Calculated properties

* dissociation step *SiF2CH3 → *CH3 + *SiF2 on the (0001) facet of Ru: r²SCAN+rVV10//rev-vdW-DF2 (remark: the same calculation in rev-vdW-DF2 missed its lab check) activation energy (Ea) relative to the adsorbed reactant state 0.27 eV